DFT results

## Ti$_8$O$_9$(130) surface [C2/m]
r2SCAN results
γ$_{surf}$: 1.49 J/m²

## Fe$_2$AsS$_3$ [Pm]
r2SCAN results
max. atomic moment: 1.00 Bohr magnetons
magnetisation μ$_{0M}$: 0.00 T
magnitude of the spin polarization at the Fermi level: 0.00 %
energy gain of the FM state over the most stable alternative spin configuration: -6 meV per magnetic atom

## La$_3$B$_2$N$_4$ [Immm]
r²SCAN+rVV10 results
calculated density: 6.46 g/cc
E$_{hull}$ (compound itself excluded from the hull): -19 meV per atom
E$_{coh}$: 6.52 eV per atom
electronic density of states at the Fermi level N(E$_F$): 0.12 per eV per atom
lab value: density = 6.42 g/cm³ (orthorhombic, calculated from X-ray cell, X-ray diffraction)

## TiSrGeO$_5$ [P2$_1$/c]
r2SCAN results
calculated density: 4.67 g/cc
E$_{hull}$ (compound itself excluded from the hull): -18 meV per atom
E$_{coh}$: 5.93 eV per atom